Within PBEsol+DMFT, Ni$_{6}$CoFe in Fm$\bar{3}$m, #225 is found to have a largest screened d-shell local moment in the paramagnetic phase of 2.696 μ_B and an instantaneous d-shell moment (maximum over sites) of 2.885 μ_B.